DFT results

CH3CH2CH2CH3(a) → CH3CH2CH2CH2(a) + H(a) on the Si-terminated (111) face of CoSi2 by RPBE//rev-vdW-DF2 => energy of the transition state relative to the gas-phase reactant 1.71 eV
HfZrO4 (space group Pc), gallium atom occupying a hafnium lattice site (Ga_Hf), polar orthorhombic phase, Hf and Zr in alternate (001) planes, charge -2, spin 1/2, about C1 symmetry, nucleus: Hf with 7 O at 2.01 to 2.28 Å, 3.57 Å from the atom with the most spin by DD-PBE0 on HSE06 geometries (remark: this charge is never the stable one; the isotropic part lacks core polarization) => isotropic ¹⁷⁷Hf hyperfine coupling a 2.36 MHz, axial ¹⁷⁷Hf hyperfine coupling b (A∥ = a + 2b) 0.70 MHz